Bi3GaS3SeTe2 [Pm] by MACE-MPA-0 (machine-learned potential) (remark: doubtful: it includes the strain energy of another functional's geometry) => energy of mixing from Bi3GaS3Te3 and Bi3GaS3Se3 in the Pm structure -4.905 meV/atom